underdense amorphous InGaZnO₄ of density 4.75 g/cm³, O atom (bonded to 1 In, 1 Ga and 1 Zn at 1.83 to 2.13 Å), defect-free, melt-quenched sample 5 by r2SCAN with semicore states (remark: such values missed their lab check; a learned potential made the glass; the sign means little, as η is near 1) => oxygen-17 quadrupolar coupling C_Q 3.18 MHz
single gas-phase pair of neutral Ne and Al atoms, lowest electronic state found, interaction energy divided by the bare nuclear Coulomb repulsion by scalar-relativistic r2SCAN (remark: not checked against measurements) => screening function of the repulsive pair potential at 0.4 Å 0.135, screening function of the repulsive pair potential at 0.45 Å 0.112, screening function of the repulsive pair potential at 0.5 Å 0.0947, screening function of the repulsive pair potential at 0.6 Å 0.0724, screening function of the repulsive pair potential at 0.7 Å 0.0557, screening function of the repulsive pair potential at 0.8 Å 0.0377
gas-phase ion-pair formation e⁻ + Ge(CH2Ph)Cl3 → GeCl3⁻ + CH2Ph⁺ + e⁻ by r2SCAN-D4//ωB97X-D3(BJ) (remark: not checked against measurements) => thermodynamic threshold (T = 0 K) 6.16 eV
Ta₂N (P3̄1m), point defect Si_{Ta} by r2SCAN => Bader charge on Si -0.04 e, Si site moment, m(Si) 0.0 μB, Ω_rel -1.0 Å³, shortest Si-N interatomic distance 2.00 Å